First-principles data

O vacancy close to the GaAs(110)/HfO₂ interface, 3.2 Å into the amorphous HfO2 from interface 1, the upper (110) face of GaAs against HfO2, at a site bonded to 4 Hf, Fermi level at the VBM of GaAs, against O2 molecules by DFT (r2SCAN) (remark: one site in one model; not checked against measurements) → ΔE_f, charge state +1 6.31 eV, ΔE_f, charge state 0 6.57 eV
silicon (Si), nearest-neighbor S_Si–Au_Si pair, charge +1, spin 1, about C3v symmetry, nucleus: Si with 3 Si at 2.33 to 2.34 Å and 1 Au at 2.40 Å, 2.4 Å from the atom with the most spin, mean of 3 alike by PBEsol on HSE06 geometries (remark: the ground state is unsure; the isotropic part lacks core polarization) → ²⁹Si Fermi contact term -36.9 MHz, silicon-29 dipolar hyperfine coupling constant (A∥ − A_iso)/2 -11.8 MHz
amorphous Ga-Zn oxide (Ga:Zn = 1:1), O atom (bonded to 2 Ga and 1 Zn at 1.81 to 1.93 Å), defect-free, quenched sample 8 by HSE06 on r2SCAN geometries (remark: such values missed their lab check; a learned potential made the glass) → ¹⁷O quadrupole coupling C_Q (eQV_zz/h) 6.02 MHz
a single Co adatom on Al(111) with Mo in a quarter of its top layer by DFT (PBEsol) (remark: the adatom is metastable, as it's lower once it enters or rearranges the surface; the adatom is partly embedded, or the surface buckles under it; functionals disagree on its spin; the added element's arrangement is assumed) → d_min(adatom–Mo) at the lowest-energy adsorption site 2.24 Å, perpendicular height over the clean surface's highest atom, in the most favorable site 0.54 Å, Bader charge at the lowest-energy site -1.77 e, abs(μ_spin) on the adatom (Hirshfeld, lowest site) 0.00 μ_B
Ge4Se3S (P-1), Ta on Ge's site, an ordered alloy, on the 2i site with 1 S + 2 Se neighbours at a mean 2.53 Å, in the growth that favours it most, with chemical potentials relative to the elements of -2.44 eV for Ta and 0 eV for Ge by r2SCAN+rVV10 with HSE06 band edges (remark: not checked against measurements) → formation energy at the VBM for charge state +3 2.07 eV, formation energy at the VBM for charge state +2 2.15 eV, formation energy at the VBM for charge state +1 2.52 eV, formation energy at the VBM for charge state 0 3.18 eV, formation energy at the VBM for charge state -1 4.16 eV, formation energy at the VBM for charge state -2 5.43 eV
amorphous SiO2 with 4.1 OH per nm², band of the bend of OH bonded to Si (the 2nd highest in wavenumber of 3 such; 2 modes per cell) at the reacting site before the step O-H* + O-MoOCl3* → (O)2MoOCl2* + HCl (earlier: MoOCl4 binds at O-H and loses Cl as HCl), 1.5 nm² cell by rev-vdW-DF2 (remark: such values missed their lab check in r2SCAN+rVV10; one small patch, and a learned potential made the glass) → intensity-weighted band centre (harmonic) 867 1/cm
decomposition of adsorbed SiCl₃N(C(CH₃)(NCH₃))(CH₃) to adsorbed N,N'-dimethylacetamidinate and adsorbed SiCl₃ over the Co/Si-terminated (110) surface of CoSi₂, Me-amd: N,N'-dimethylacetamidinate by r2SCAN+rVV10//rev-vdW-DF2 (remark: the same calculation in rev-vdW-DF2 missed its lab check; a lower, chelated state may have been missed; the saddle is mainly another motion than the bond's breaking) → forward activation barrier from the adsorbed reactant 0.54 eV
surface reaction CH₂CH* → C₂H₂* + H* over η2-CuAl(001) (Al/Cu termination, b < c < a setting) by r2SCAN+rVV10//rev-vdW-DF2 (remark: the same calculation in rev-vdW-DF2 missed its lab check) → forward activation barrier from the adsorbed reactant 1.08 eV
clean Mo(110), C atom (bonded to 2 H, N and C) of intact adsorbed HNEtMe, surface concentration Γ = 0.89 nm⁻² by PBEsol ΔSCF on r2SCAN+rVV10 geometries (remark: its lab check passed, but had no case like this) → C 1s binding energy (referenced to the Fermi level, calibrated to one measured line) 285.96 eV
Ru(C5H5)2 adsorbed on the clean Ni(111) surface, molecular adsorption, coverage 1.20 nm⁻² by r2SCAN+rVV10 (remark: partly dissociated, with a bond stretched by over 18%; at best metastable, as a reacted form is lower in r2SCAN+rVV10) → net atoms-in-molecules (Bader) charge on the adsorbate -0.38 e, ΔWF on adsorption -1.67 eV, magnitude of the net Hirshfeld spin moment on the adsorbate 0.00 μ_B
ceria (CeO2) (Fm-3m), Rh on Ce's site by hybrid DFT (HSE06) (remark: less sure for a partly filled d or f shell; r2SCAN misplaces the host's 4f levels; the host's gap may be too narrow) → transition level ε(6+/5+) measured from the VBM 0.79 eV, transition level ε(6+/5+) measured down from the CBM 2.84 eV, transition level ε(5+/4+) measured from the VBM 1.04 eV, transition level ε(5+/4+) measured down from the CBM 2.59 eV, transition level ε(4+/0) measured from the VBM 1.67 eV, transition level ε(4+/0) measured down from the CBM 1.96 eV
amorphous oxide of In and Ga in the atomic ratio 2:1, O atom (bonded to 2 In and 1 Ga at 1.85 to 2.16 Å), quenched sample no. 7, free of defects by HSE06 on r2SCAN geometries (remark: such values missed their lab check; a learned potential made the glass) → ¹⁷O quadrupole coupling C_Q (eQV_zz/h) 5.35 MHz
diffusion of the Mo self-interstitial along the coincidence interface of tetragonal MoSi2(110) with bcc Ta(110), 3:7 interface supercell, azimuthal rotation 24.7°, misfit strain of 1.4% and -3.1% taken up by Ta by RPBE (remark: the same calculation in r2SCAN missed its lab check; an idealized interface; metastable, as the host can rebuild around the defect; the defect's lowest form includes an antisite, and might come apart; may depend on the cell's width) → migration barrier in the easiest direction minus the bulk's, plus the segregation energy -2.90 eV
monoclinic gallium oxide, nearest-neighbor Mg_Ga–Mg_Ga pair, charge 0, spin 1, on the Ga site with 4 O at a mean 1.84 Å and the Ga site with 6 O at a mean 2.00 Å, about C1 symmetry, nucleus: O with 3 Ga at 1.86 to 2.00 Å, 2.48 Å from the atom with the most spin by DD-PBE0 on HSE06 geometries → Fermi contact hyperfine coupling a_iso of ¹⁷O -18.3 MHz, axial component of the ¹⁷O hyperfine tensor, (A∥ − A_iso)/2 -12.6 MHz, ¹⁷O NQCC 3.08 MHz, integrated spin magnetization in the atom's Voronoi volume 0.143 electrons
single B adatom on monolayer h-BN by DFT (PBEsol) (remark: the same calculation in r2SCAN+rVV10 missed its lab check on barriers) → hopping diffusion barrier E_hop along the lowest-barrier direction 0.295 eV
reaction Hf(NH2)CpCl* + H* → Hf(NH2)(Cp)* + HCl* on Hf/N-terminated HfN(100) by optB88-vdW//rev-vdW-DF2 (remark: the same calculation in rev-vdW-DF2 missed its lab check; freeing the products takes more than this barrier; probably too high; only an estimate, as no saddle converged; a reactant or product has no intact minimum) → activation barrier with respect to the separately adsorbed reactants 2.90 eV
GaN (P63mc), ordered alloy with Ge on 1 of 8 Ga sites, wurtzite structure, neutral Ga7GeN8 cell of symmetry P3m1, in tension along [0001], other stresses relaxed by DFT (r2SCAN) (remark: run without spin, though a magnetic state lies lower at the highest stress) → interatomic distance of the most elongated Ge-N neighbor pair at 11.2% strain in tension 2.254 Å, interatomic distance of the most elongated Ge-N neighbor pair at 11.9% strain in tension 2.308 Å, interatomic distance of the most elongated Ge-N neighbor pair at 12.5% strain in tension 2.451 Å, interatomic distance of the most elongated Ge-N neighbor pair at 13.1% strain in tension 2.471 Å, interatomic distance of the most elongated Ge-N neighbor pair at 13.8% strain in tension 2.552 Å, interatomic distance of the most elongated Ge-N neighbor pair at 14.4% strain in tension 2.587 Å
rutile TiO2 (P42/mnm), Tc on Ti's site, charge -1, spin 1, about D2h symmetry, nucleus: O with 3 Ti at 1.92 to 2.02 Å, 3.5 Å from the atom with the most spin, mean of 4 alike by hybrid DFT (HSE06) → principal component of A(¹⁷O) with the smallest absolute value 0.13 MHz, ¹⁷O A-tensor eigenvalue of intermediate magnitude 0.57 MHz, largest-magnitude principal value of the ¹⁷O hyperfine tensor 0.61 MHz, core-polarization contribution to the ¹⁷O isotropic hyperfine coupling constant -0.06 MHz
the gas-phase dissociation BMe3(thf)⁺ → BMe2(thf) + CH3⁺, thf: tetrahydrofuran by ωB97M-V//ωB97X-D3(BJ) (remark: not checked against measurements) → dissociation energy at 0 K 6.09 eV
hydroxylated (111)-oriented MgO slab with 13.1 bridged OH groups per nm², Si atom (in SiH2; bonded to 2 H, and to 2 O of the surface) of reacted SiH2Cl2 (split into SiH2 (on O) and 2 × Cl (with no bond to the surface)), surface concentration Γ = 1.09 nm⁻² by r2SCAN ΔSCF on r2SCAN+rVV10 geometries (remark: not checked against measurements; other products may be lower) → Si 2p3/2 core-level shift (CLS) referenced to Si with 2 H and 2 Cl neighbors in the free SiH₂Cl₂ molecule -4.08 eV, initial-state term of the Si 2p3/2 BE shift against Si with bonds to 2 H and 2 Cl in SiH₂Cl₂ vapour -3.17 eV, relaxation part of the Si 2p3/2 XPS chemical shift relative to silicon bonded to 2 hydrogen and 2 chlorine atoms in gas-phase SiH₂Cl₂ -0.91 eV
amorphous oxide of In and Ga in the atomic ratio 1:2, O atom (bonded to 2 In and 2 Ga at 1.87 to 2.36 Å), quenched sample no. 7, free of defects by HSE06 on r2SCAN geometries (remark: such values missed their lab check; a learned potential made the glass) → ¹⁷O quadrupole coupling C_Q (eQV_zz/h) 2.44 MHz
bare Si₀.₅Ge₀.₅(100) in the p(2×2) buckled-dimer reconstruction, etch step (*Ge)2(*SiCl)GeCl → the surface without it + GeCl2(g) (GeCl2 leaving, with its neighbour's Cl; once the site has reacted with 1 Cl2), in-plane cell area of 1.22 nm² by HSE06-D3(BJ)//r2SCAN+rVV10 (remark: not checked against measurements; one random arrangement of the alloy; other bonds change too) → reaction energy (to the separated products, at the best site found) 4.97 eV
Si-N bond-breaking reaction in wet etching of silicon nitride (modeled as a Si(NH₂)(OH)₂-NH₂ cluster) by aqueous HF₂⁻ with NH₄⁺, 3 additional explicit water molecules, 1 M preassociated etchant, associative pathway by PBE0-D3(BJ)/SMD//B3LYP-D4 (remark: this method missed its lab check) → Gibbs free energy of the reactant complex relative to the separated reactants at 25 °C -7.4 kJ/mol, activation free energy from the separated reactants to the first transition state (Si–F bond formation) at 25 °C 20.1 kJ/mol, ΔG(separated reactants → intermediate adduct) at 25 °C -36.0 kJ/mol, Gibbs free energy change ΔG on going from the separated reactants to the second TS (Si–N scission) at 25 °C -19.0 kJ/mol, free energy of the product complex with respect to the isolated reactants at 25 °C -48.5 kJ/mol
the gas-phase ligand exchange GeH3Cl + SiH4 → GeH4 + SiH3Cl by CCSD(T)//ωB97X-D3(BJ) (remark: not checked against measurements; its basis overbinds saddles with such heavy atoms, so the barrier is probably too low) → activation enthalpy at 298 K relative to the separated reactants on the singlet surface 190.9 kJ/mol